Calculated properties

According to vdW-DF-cx, SnSSe (space group #164) has a density of states at the Fermi level of 0.410 states/eV per atom. According to WC, Sr2ZrVO6 (space group P4/mmm) (+1.5% biaxial strain in the (001) plane) has a density of states at the Fermi level of 0.257 states/eV per atom, a spin polarisation near the Fermi level of 100 % and a largest spin moment on one atom of 0.942 μB. At the GFN1-xTB (tight binding) level, TiS2 (space group P63/mmc) (at 4 GPa) shows a density of states at the Fermi level of 0.427 states/eV per atom. At the LDA level, ordered Hf0.5Ti0.5N (space group #123) shows a density of states at the Fermi level of 0.385 states/eV per atom, a mean Fermi velocity of 7.798 10⁵ m/s, a shear modulus (Hill average) of 190.2 GPa, a Young's modulus (Hill average) of 473.1 GPa, an elastic constant C11 of 553.8 GPa and an elastic constant C12 of 238.1 GPa.